TiTa2Mo [Immm, orthorhombic] by r²SCAN → V/N 17 Å³/atom
ErRuAuSn [I-4m2, tetragonal] by HSE12s → V/N 19 Å³/atom
Al4InGaN2As4 [Cm] by PET-OMAD-S (machine-learned potential) → V/N 19 Å³/atom
Y2PdSe [R-3m, rhombohedral] by GGA-PBEsol → V/N 24 Å³/atom
SrMgZnF6 [P312] by GGA-PBEsol → V/N 14 Å³/atom
CdSn4Te5 [I4/mmm, tetragonal] by r²SCAN → V/N 31 Å³/atom
CsNaPH [P3m1, trigonal] by MACE-MPA-0 (machine-learned potential) → V/N 28 Å³/atom
Pt2PdGe [C2/m, monoclinic] by r2SCAN+D3(BJ) → V/N 15 Å³/atom
HfInN2 [P4/nmm] by PET-MAD-S 1.6 (machine-learned potential) → V/N 12 Å³/atom
HfIr8 [I4/mmm, tetragonal] by r²SCAN → V/N 15 Å³/atom
NbIr3Si2 [P4/mmm, tetragonal] by MACE-MPA-0 (machine-learned potential) → V/N 14 Å³/atom
Sc2NiGa [P4/mmm, tetragonal] by GGA-PBEsol → V/N 17 Å³/atom